transition-state theory on HSE06-D3(BJ)//r2SCAN+rVV10 gives the reaction O-H* + MoO2Cl2 → O-MoO2Cl* + HCl at a full inhibitor layer of pyridine (bound by pyridine → pyridine*; 2.1 per nm²) on amorphous SiO2 with 4.1 OH per nm² (1.45 nm² cell, gas at 10 Pa) (remark: not checked against measurements; one patch of a glass that a learned potential made; the slab has a lower form; with estimated vibrations) an Arrhenius activation energy referenced to the adsorbed state at 400 °C of 0.95 eV, a decadic logarithm of the rate coefficient in s⁻¹ for reaction out of the adsorbed state at 400 °C of 6.1, a log10 of the rate constant of the reverse reaction in s⁻¹ at 400 °C of 12.5 and a log10 of the reaction probability per surface collision at 400 °C of -3.5.